bare NiSi (010) substrate (Pnma axes, b < a, c), surface Ni atom (bonded to 4 Si, and to Cl of the adsorbate; 0.2 Å above the adsorbate-free surface's top heavy atom) beside reacted SiMeCl3 (split into CH3Cl2Si (on Ni and Si) and Cl (on Si)), adsorbed at a surface density of 0.89 × 10¹⁴ per cm² by r²SCAN ΔSCF on r²SCAN+rVV10 geometries (remark: its lab check passed, but had no case like this; the thin slab distorts; the surface is metastable, as it has a lower form; other products may be lower) => Ni 2p3/2 binding energy shift relative to the substrate peak -0.89 eV, Ni 2p3/2 BE shift from the substrate line (initial-state part only) -0.91 eV, ΔBE_final(Ni 2p3/2) vs. substrate peak 0.02 eV